First-principles data

## CaMgGe (calcium magnesium germanide) in P4/nmm, No. 129, (1 0 0) slab, 13.1 Å thick layer
r2SCAN results
EA: 3.0 eV

## KGeO6I in P312, (11-20) surface, 5.0 Å film
PBEsol results
surface energy per unit area: 0.8 J m⁻²

## MoO3-II in P21/m, Bi substituting for Mo, 12.5% Bi
HSE06 results
computed largest gap near EF: 2.642 eV
computed energy separation between the highest filled and lowest empty states: 2.642 eV
total magnetic moment per cell: 1 μB
observed: undoped MoO3 (α): band gap 3.0 eV (approximate, reported values vary from 2.7 to 3.2 eV)

## RbAgC2 (rubidium silver carbide) in P4/mmm, No. 123, arsenic atom occupying a carbon lattice site, 1/16 substitution
LDA results
total magnetic moment per cell: 1 μB
largest on-site spin moment: 0.179 μB